Simulation summary

* hydroxylated alpha-phase Al$_{2}$O$_{3}$ (0001) with 15.3 × 10¹⁴ bridging OH groups per cm², Al atom (in CH3AlClO3; bonded to O and Cl, and to 3 O of the surface) of the adsorbed product of the step O-AlMeCl* + O3 → O-AlCl(OOOMe)* (earlier: AlMe2Cl monomer binds at O-H and loses Me as CH4), areal coverage of 0.73 per square nanometer: HSE06 ΔSCF on r2SCAN+rVV10 geometries (remark: not checked against measurements; the product may have lower forms) core-level Al 2p3/2 binding-energy shift (relative to Al bonded to 2 C and Cl in gaseous AlMe2Cl) -2.03 eV
* bare AlN(10-10), surface Al atom (bonded to 3 N, and to C of the adsorbate; level with the adsorbate-free surface's top heavy atom; one of 2 alike) beside adsorbed Pt(MeCp)Me3 (with a ligand detached from its metal), coverage 1.08 per nm²: r2SCAN ΔSCF on r2SCAN+rVV10 geometries (remark: its lab check passed, but had no case like this; partly dissociated, with a bond stretched by over 18%) core-level Al 2p3/2 binding-energy shift (relative to the substrate's own line) 0.00 eV, initial-state part of the Al 2p3/2 shift (relative to the substrate's own line) 0.13 eV, final-state (screening) part of the Al 2p3/2 shift (relative to the substrate's own line) -0.13 eV